Computed values

compound & space group & theory & largest phonon frequency in the Brillouin zone [1/cm] & ω$_{LO}$,max at Γ [1/cm] & average phonon frequency [1/cm] & first-moment Debye temperature [K] & max. phononic bandgap width [1/cm] & ZPE [meV atom⁻¹] \\
\hline
Bi$_{4}$O$_{3}$(BO$_{3}$)$_{2}$ & P2$_{1}$/c & r2SCAN meta-GGA & 1330 & 1330 & 394 & 755 & 259 & 73.2 \\
LiRhF$_{6}$ & R$\bar{3}$ & r2SCAN meta-GGA & 709 & 697 & 306 & 587 & 80 & 56.9 \\
Cu$_{3}$ZnF$_{8}$ & P1 & r2SCAN meta-GGA & 641 & 641 & 259 & 496 & 9 & 48.1 \\
CuMg$_{2}$InS$_{4}$ & I$\bar{4}$2m & r2SCAN meta-GGA & 405 & 402 & 220 & 421 & 23 & 40.9 \\